AuIn4Sb5 (Imm2, orthorhombic) / r2SCAN / volume 34.0 Å^3/atom